1. Cs₂CeCo₂O₆ [R-3m]: HSE calculated bandgap energy 3.3 eV